DFT results

Q: What does harmonic transition-state theory on rev-vdW-DF2 give for the reaction O2* → 2 O* on Ru(0001) precovered with 2.0 tmm per nm² (1.02 nm² cell, tmm: trimethylenemethane) (remark: this method missed its lab check on clean surfaces' barriers; an adsorbed state may be short-lived; it may split as it lands; no saddle, as the path falls straight to the products)?
A: The base-10 logarithm of the forward reaction rate constant in s⁻¹ at 200 °C is 12.9, the base-10 logarithm of the forward reaction rate constant in s⁻¹ at 300 °C is 12.8 and the base-10 logarithm of the forward reaction rate constant in s⁻¹ at 400 °C is 12.7.

Task: estimate the harmonic transition-state theory on RPBE//rev-vdW-DF2 result for the reaction Ir(MeCp)(chd)* + O* → Ir(cyclo[C(CH2)CHCHCHCH])(chd)* + OH* on Ir(111) precovered with 7.4 O per nm² (1.61 nm² cell, chd: 1,3-cyclohexadiene) (remark: an adsorbed state may be short-lived; may be too fast, as any rise to the separated fragments isn't counted).
Answer: log10 of the forward rate constant in s⁻¹ at 200 °C, per site at unit coverages 5.5, log10 of the forward rate constant in s⁻¹ at 300 °C, per site at unit coverages 6.9 and log10 of the forward rate constant in s⁻¹ at 400 °C, per site at unit coverages 7.9

Task: estimate the harmonic transition-state theory on rev-vdW-DF2 result for *CHCHCHC + *O → *CCHCHC + *OH on Rh(211) (remark: this method missed its lab check on barriers).
Answer: log10 of the forward rate constant in s⁻¹ at 200 °C, per site at unit coverages 2.4, log10 of the forward rate constant in s⁻¹ at 300 °C, per site at unit coverages 4.2, log10 of the forward rate constant in s⁻¹ at 400 °C, per site at unit coverages 5.6 and log₁₀(k_−1/s⁻¹), reverse step, per site with θ = 1 for each reacting adsorbate, T = 300 °C 2.1

Q: What does harmonic transition-state theory on rev-vdW-DF2 give for the reaction MoCp2* → Mo(cyclo[CCHCHCHCH])(Cp)* + H* on Mo(321) (remark: this method missed its lab check on barriers)?
A: The base-10 logarithm of the forward reaction rate constant in s⁻¹ at 200 °C is 9.6, the base-10 logarithm of the forward reaction rate constant in s⁻¹ at 300 °C is 10.3, the base-10 logarithm of the forward reaction rate constant in s⁻¹ at 400 °C is 10.9 and the log₁₀(k_−1/s⁻¹), reverse step, per site with θ = 1 for each reacting adsorbate, T = 300 °C is 4.4.

Task: estimate the harmonic transition-state theory on RPBE//rev-vdW-DF2 result for Co(CH2CHCH2)* → Co* + CH2CHCH2* on the Co(0001) surface (remark: no saddle, as the path falls straight to the products).
Answer: base-10 logarithm of the forward reaction rate constant in s⁻¹ at 200 °C 6.6, base-10 logarithm of the forward reaction rate constant in s⁻¹ at 300 °C 7.6, base-10 logarithm of the forward reaction rate constant in s⁻¹ at 400 °C 8.2 and log₁₀(k_−1/s⁻¹), reverse step, per site with θ = 1 for each reacting adsorbate, T = 300 °C 7.3

Q: What does harmonic transition-state theory on RPBE//rev-vdW-DF2 give for the bond-breaking step that turns adsorbed CH3C(CH)O into adsorbed CH3CCH plus oxygen adatom on Al/Co-terminated CoAl(110)?
A: The base-10 logarithm of the forward reaction rate constant in s⁻¹ at 200 °C is 7.9, the base-10 logarithm of the forward reaction rate constant in s⁻¹ at 300 °C is 8.8, the base-10 logarithm of the forward reaction rate constant in s⁻¹ at 400 °C is 9.4 and the log₁₀(k_−1/s⁻¹), reverse step, per site with θ = 1 for each reacting adsorbate, T = 300 °C is 1.2.

Q: What does harmonic transition-state theory on rev-vdW-DF2 give for AlH(CH3)2I* + ScI2* -> Al(CH3)2I* + ScHI2* on Al/Sc-terminated Al3Sc (111) (remark: this method missed its lab check on barriers; the barrier may be too low, as DFT didn't follow the whole path; a lower minimum lies just before the saddle)?
A: The log10 of the forward rate constant in s⁻¹ at 200 °C, per site at unit coverages is 13.0, the log10 of the forward rate constant in s⁻¹ at 300 °C, per site at unit coverages is 13.1 and the log10 of the forward rate constant in s⁻¹ at 400 °C, per site at unit coverages is 13.1.

Task: estimate the harmonic transition-state theory on optB88-vdW//rev-vdW-DF2 result for the reaction Al(dmap)I2* → Al(dmap)I* + I* on Al/Ni-terminated NiAl(110) (dmap: 1-dimethylamino-2-propoxide) (remark: the same calculation in rev-vdW-DF2 missed its lab check on barriers; a bond is so stretched that an adsorbate may be little more than its pieces; the barrier may be far too high, as the path may not begin at the reactant's lowest pose; the path may not begin at the reactant's pose; no saddle was found on the path).
Answer: base-10 logarithm of the forward reaction rate constant in s⁻¹ at 200 °C 7.1, base-10 logarithm of the forward reaction rate constant in s⁻¹ at 300 °C 8.2 and base-10 logarithm of the forward reaction rate constant in s⁻¹ at 400 °C 9.1

Q: What does harmonic transition-state theory on r2SCAN+rVV10//rev-vdW-DF2 give for the reaction TiCp2* → Ti(Cp)* + (Cp)* on Si-terminated C54-TiSi2(111) (remark: the same calculation in rev-vdW-DF2 missed its lab check on barriers; DFT didn't follow the whole path)?
A: The base-10 logarithm of the forward reaction rate constant in s⁻¹ at 200 °C is 1.5, the base-10 logarithm of the forward reaction rate constant in s⁻¹ at 300 °C is 3.4 and the base-10 logarithm of the forward reaction rate constant in s⁻¹ at 400 °C is 4.7.

Task: estimate the harmonic transition-state theory on optB88-vdW//rev-vdW-DF2 result for the reaction CH2* → CH* + H* on Al/Ir-terminated IrAl(110) (remark: the same calculation in rev-vdW-DF2 missed its lab check on barriers).
Answer: base-10 logarithm of the forward reaction rate constant in s⁻¹ at 200 °C 7.9, base-10 logarithm of the forward reaction rate constant in s⁻¹ at 300 °C 8.8, base-10 logarithm of the forward reaction rate constant in s⁻¹ at 400 °C 9.5 and log₁₀(k_−1/s⁻¹), reverse step, per site with θ = 1 for each reacting adsorbate, T = 300 °C 6.1

Task: estimate the harmonic transition-state theory on RPBE//rev-vdW-DF2 result for the reaction TaF2* + H* → TaF* + HF* on N-terminated ε-TaN(10-11) (remark: freeing the products takes more than this barrier; only an estimate, as no saddle converged; a reactant or product has no intact minimum).
Answer: log10 of the forward rate constant in s⁻¹ at 200 °C, per site at unit coverages -13.7, log10 of the forward rate constant in s⁻¹ at 300 °C, per site at unit coverages -8.8 and log10 of the forward rate constant in s⁻¹ at 400 °C, per site at unit coverages -5.4

Task: estimate the harmonic transition-state theory on r2SCAN+rVV10//rev-vdW-DF2 result for *SiCl2F → *SiCl2 + *F on t-MoSi2(112) (tetragonal phase, Si-terminated) (remark: the same calculation in rev-vdW-DF2 missed its lab check on barriers; the saddle has no imaginary mode on a rigid slab).
Answer: base-10 logarithm of the forward reaction rate constant in s⁻¹ at 200 °C 6.8, base-10 logarithm of the forward reaction rate constant in s⁻¹ at 300 °C 7.7, base-10 logarithm of the forward reaction rate constant in s⁻¹ at 400 °C 8.4 and log₁₀(k_−1/s⁻¹), reverse step, per site with θ = 1 for each reacting adsorbate, T = 300 °C 5.8

Q: What does harmonic transition-state theory on r2SCAN+rVV10//rev-vdW-DF2 give for the reaction CuO(hfac)* → Cu(hfac)* + O* on Cu(111) (hfac: hexafluoroacetylacetonate) (remark: the same calculation in rev-vdW-DF2 missed its lab check on barriers)?
A: The base-10 logarithm of the forward reaction rate constant in s⁻¹ at 200 °C is 7.2, the base-10 logarithm of the forward reaction rate constant in s⁻¹ at 300 °C is 8.1, the base-10 logarithm of the forward reaction rate constant in s⁻¹ at 400 °C is 8.7 and the log₁₀(k_−1/s⁻¹), reverse step, per site with θ = 1 for each reacting adsorbate, T = 300 °C is 9.7.

Task: estimate the harmonic transition-state theory on r2SCAN+rVV10//rev-vdW-DF2 result for the reaction AlH3(N(CH3)3)* → AlH3* + N(CH3)3* on Al-terminated θ-CuAl2(001) precovered with 1.1 acac per nm² (1.83 nm² cell, acac: acetylacetonate) (remark: the same calculation in rev-vdW-DF2 missed its lab check on clean surfaces' barriers; only an estimate, as no saddle converged; may be too fast, as any rise to the separated fragments isn't counted).
Answer: base-10 logarithm of the forward reaction rate constant in s⁻¹ at 200 °C 2.1, base-10 logarithm of the forward reaction rate constant in s⁻¹ at 300 °C 4.1, base-10 logarithm of the forward reaction rate constant in s⁻¹ at 400 °C 5.5 and log10 of the probability of reaction per impinging gas molecule at 300 °C, provided the layer does not block it 0.0

Q: What does harmonic transition-state theory on RPBE//rev-vdW-DF2 give for the reaction Zn(C2H5)(acac)* → Zn(acac)* + C2H5* on Ni(111) (acac: acetylacetonate) (remark: no saddle, as the path falls straight to the products; the reactant is unbound in this method, so this means little)?
A: The base-10 logarithm of the forward reaction rate constant in s⁻¹ at 200 °C is 7.0, the base-10 logarithm of the forward reaction rate constant in s⁻¹ at 300 °C is 7.8 and the base-10 logarithm of the forward reaction rate constant in s⁻¹ at 400 °C is 8.5.

Q: What does harmonic transition-state theory on RPBE//rev-vdW-DF2 give for the reaction COH* → CO* + H* on Ru/Si-terminated CsCl-type RuSi(110)?
A: The base-10 logarithm of the forward reaction rate constant in s⁻¹ at 200 °C is 8.0, the base-10 logarithm of the forward reaction rate constant in s⁻¹ at 300 °C is 8.9, the base-10 logarithm of the forward reaction rate constant in s⁻¹ at 400 °C is 9.6 and the log₁₀(k_−1/s⁻¹), reverse step, per site with θ = 1 for each reacting adsorbate, T = 300 °C is -6.1.

Q: What does harmonic transition-state theory on rev-vdW-DF2 give for the reaction TaCl5* + AlCl3* → AlCl4* + TaCl4* on the Al-terminated Al3Ta(110) surface (remark: this method missed its lab check on barriers; close to its periodic image, so may depend on the cell's size; the barrier may be too low, as DFT didn't follow the whole path)?
A: The log10 of the forward rate constant in s⁻¹ at 200 °C, per site at unit coverages is 5.4, the log10 of the forward rate constant in s⁻¹ at 300 °C, per site at unit coverages is 6.6 and the log10 of the forward rate constant in s⁻¹ at 400 °C, per site at unit coverages is 7.4.

Task: estimate the harmonic transition-state theory on r2SCAN+rVV10//rev-vdW-DF2 result for the reaction Al(N(CH3)2)3Cl* → Al(N(CH3)2)2Cl* + N(CH3)2* on Al/Rh-terminated RhAl(110) (remark: the same calculation in rev-vdW-DF2 missed its lab check on barriers; the barrier may be too low, as DFT didn't follow the whole path).
Answer: base-10 logarithm of the forward reaction rate constant in s⁻¹ at 200 °C 5.6, base-10 logarithm of the forward reaction rate constant in s⁻¹ at 300 °C 6.9, base-10 logarithm of the forward reaction rate constant in s⁻¹ at 400 °C 7.7 and log₁₀(k_−1/s⁻¹), reverse step, per site with θ = 1 for each reacting adsorbate, T = 300 °C 2.9

Q: What does harmonic transition-state theory on optB88-vdW//rev-vdW-DF2 give for AlH2(CH3)* → AlH(CH3)* + H* on the Al-terminated RuAl(100) surface (remark: the same calculation in rev-vdW-DF2 missed its lab check on barriers; the saddle has no imaginary mode on a rigid slab)?
A: The base-10 logarithm of the forward reaction rate constant in s⁻¹ at 200 °C is 1.7, the base-10 logarithm of the forward reaction rate constant in s⁻¹ at 300 °C is 3.7, the base-10 logarithm of the forward reaction rate constant in s⁻¹ at 400 °C is 5.1, the log₁₀(k_−1/s⁻¹), reverse step, per site with θ = 1 for each reacting adsorbate, T = 300 °C is 10.0 and the common logarithm of the reaction probability per molecule striking the surface from the gas at 300 °C is 0.0.

Q: What does harmonic transition-state theory on rev-vdW-DF2 give for AlH2(N(CH3)2)(ads) → AlH(N(CH3)2)(ads) + H(ads) on Al3Ti(110) (Al-terminated) (remark: this method missed its lab check on barriers)?
A: The base-10 logarithm of the forward reaction rate constant in s⁻¹ at 200 °C is 9.6, the base-10 logarithm of the forward reaction rate constant in s⁻¹ at 300 °C is 10.3, the base-10 logarithm of the forward reaction rate constant in s⁻¹ at 400 °C is 10.8, the log₁₀(k_−1/s⁻¹), reverse step, per site with θ = 1 for each reacting adsorbate, T = 300 °C is 10.3 and the common logarithm of the reaction probability per molecule striking the surface from the gas at 300 °C is 0.0.

Q: What does harmonic transition-state theory on rev-vdW-DF2 give for the reaction TaCp(CO)2* → TaCp(CO)* + CO* on Si-terminated TaSi2(10-12) (remark: this method missed its lab check on barriers; the surface itself rearranges; the barrier may be too low, as DFT didn't follow the whole path)?
A: The base-10 logarithm of the forward reaction rate constant in s⁻¹ at 200 °C is 7.0, the base-10 logarithm of the forward reaction rate constant in s⁻¹ at 300 °C is 8.2, the base-10 logarithm of the forward reaction rate constant in s⁻¹ at 400 °C is 9.0 and the log₁₀(k_−1/s⁻¹), reverse step, per site with θ = 1 for each reacting adsorbate, T = 300 °C is 3.3.

Q: What does harmonic transition-state theory on RPBE//rev-vdW-DF2 give for the decomposition of surface-bound WO2Br to surface-bound WOBr and oxygen adatom on W(110)?
A: The base-10 logarithm of the forward reaction rate constant in s⁻¹ at 200 °C is 11.5, the base-10 logarithm of the forward reaction rate constant in s⁻¹ at 300 °C is 11.8, the base-10 logarithm of the forward reaction rate constant in s⁻¹ at 400 °C is 12.0 and the log₁₀(k_−1/s⁻¹), reverse step, per site with θ = 1 for each reacting adsorbate, T = 300 °C is 4.6.

Task: estimate the harmonic transition-state theory on rev-vdW-DF2 result for the reaction CH2OH* → CHOH* + H* on Si-terminated NbSi2(10-12) (remark: this method missed its lab check on barriers).
Answer: base-10 logarithm of the forward reaction rate constant in s⁻¹ at 200 °C 3.3, base-10 logarithm of the forward reaction rate constant in s⁻¹ at 300 °C 5.1 and base-10 logarithm of the forward reaction rate constant in s⁻¹ at 400 °C 6.4

Task: estimate the harmonic transition-state theory on rev-vdW-DF2 result for Si2H6* → 2 SiH3* on Si-terminated NiSi2(111) (remark: this method missed its lab check on barriers; a lower path, on which other bonds change too, may exist).
Answer: base-10 logarithm of the forward reaction rate constant in s⁻¹ at 200 °C 3.4, base-10 logarithm of the forward reaction rate constant in s⁻¹ at 300 °C 4.8, base-10 logarithm of the forward reaction rate constant in s⁻¹ at 400 °C 5.9, log₁₀(k_−1/s⁻¹), reverse step, per site with θ = 1 for each reacting adsorbate, T = 300 °C -4.1 and common logarithm of the reaction probability per molecule striking the surface from the gas at 300 °C -7.5